Task: estimate the HSE06+D3(BJ) result for a neutral Cu-site vacancy (V_Cu) in Cu2YSb2S2O4 (space group No. 139) (44-atom cell).
Answer: electronic DOS in a window of about ±0.4 eV centered on the Fermi energy 0.205 states/eV per atom

Task: estimate the MACE-MPA-0 (machine-learned potential) result for a Nb atom occupying a Zr lattice site (Nb_Zr) in Zr3O (space group No. 182) (1 in 18).
Answer: energy of substitution 0.97 eV

Task: estimate the HISS result for the (110) surface of HgCsBrI2 (space group No. 11) (10.2 Å film).
Answer: electron affinity 3.38 eV

Q: What does GGA-PBEsol give for a neutral Mg-on-Sc antisite (site 1 of 2) in MgSc2MoO6 (space group R3) (40-atom cell)?
A: The total spin magnetic moment of the cell is 7 μB and the highest spin moment of any atom is 1.144 μB.

Task: estimate the PET-OMat-S (machine-learned potential) result for the (100) surface of Fe4YGe2 (space group No. 136) (3.6 Å film).
Answer: surface energy γ 1.74 J m-2

Q: What does HSE give for the (100) surface of Zn3Hg2Se5 (space group No. 44) (6.2 Å film)?
A: The calculated smallest direct gap is 2.169 eV.

Task: estimate the HISS result for the (11-20) surface of CaPdSeO6 (space group P312) (10.0 Å film) (remark: doubtful: it includes the strain energy of another functional's geometry).
Answer: surface energy γ 1.45 J m-2

Q: What does PET-OMat-S (machine-learned potential) give for Ru3Mn (space group No. 59)?
A: The wavenumber of the lowest-lying optical phonon at the Brillouin zone centre (negative if imaginary) is 132.1 cm⁻¹.

Q: What does r2SCAN+SOC give for a neutral Sr-on-Al antisite (Sr_Al) (site 1 of 3) in Al4InZn3Sr2 (space group No. 115) (30-atom cell, from the pure elements) (remark: doubtful: it includes the strain energy of another functional's geometry)?
A: The formation energy is 1.85 eV.

Q: What does r2SCAN+SOC give for a Ta atom occupying a Zr lattice site (Ta_Zr) in Ga4V2Zr (space group No. 139) (1 in 4)?
A: The electronic DOS in a window of about ±0.4 eV centered on the Fermi energy is 0.458 states/eV per atom.

Task: estimate the r²SCAN result for Na8SbSe7 (space group Cm) (far pair).
Answer: calculated E_gap (HOMO-LUMO) 0.000 eV

Task: estimate the PBEsol+DMFT result for Co5Mo (space group No. 189).
Answer: maximum long-time d-shell magnetic moment in the paramagnetic phase 0.432 μB, maximum equal-time d-shell moment 1.778 μB and quasiparticle mass renormalization 1.734

Q: What does GGA-PBEsol give for the (11-20) surface of Ta4CN3 (space group P-6m2) (4.4 Å film)?
A: The E_vac − E_F is 4.21 eV.

Task: estimate the r²SCAN result for RhNi2Cr (space group No. 123) (remark: doubtful).
Answer: electronic DOS in a window of about ±0.4 eV centered on the Fermi energy 1.090 states/eV per atom, near-E_F spin polarization 67.90 % and highest spin moment of any atom 2.855 μB

Q: What does r²SCAN give for Cu3CoMg2O6 (space group No. 6)?
A: The magnetization M is 0.46 μ_B/atom.

Q: What does HSE give for the (11-20) surface of Sn4Ni3Pt2 (space group No. 156) (8.3 Å film) (remark: doubtful: it includes the strain energy of another functional's geometry)?
A: The surface energy γ is 1.23 J m-2.

Q: What does MACE-MPA-0 (machine-learned potential) give for Bi3La4Te (space group No. 139)?
A: The bulk modulus B is 49 GPa.

Task: estimate the DD-r2SCANH result for a Ge atom occupying a B lattice site (Ge_B) in KBO2 (space group No. 167) (1 in 12) (remark: doubtful).
Answer: calculated widest band gap in the vicinity of the Fermi level 5.092 eV

Task: estimate the PBEsol+D3(BJ) result for SnGe4SiN8 (space group No. 216).
Answer: calculated widest band gap in the vicinity of the Fermi level 2.029 eV and calculated E_gap (HOMO-LUMO) 2.029 eV

Task: estimate the MS-B86bl result for Ag substituting for Au (6-fold site) in Ba2Pt5Au5 (space group Pmmm) (1 in 10).
Answer: electronic DOS in a window of about ±0.4 eV centered on the Fermi energy 0.464 states/eV per atom

Task: estimate the r²SCAN result for a neutral Se vacancy in Sc4Sb3Se (space group Pmm2) (32-atom cell, from the pure elements).
Answer: formation energy 5.00 eV

Task: estimate the PET-OMat-S (machine-learned potential) result for Ni2Pt2WMoMn2 (space group No. 69).
Answer: enthalpy of formation -0.16 eV per atom

Q: What does PET-OMat-S (machine-learned potential) give for ScYAsSb (space group R3m)?
A: The atomic volume is 25.1 A^3/atom.

Task: estimate the r²SCAN result for famatinite-type Ga3InP4.
Answer: lattice parameter along the a axis 5.568 angstrom and c-axis lattice parameter 11.10 angstrom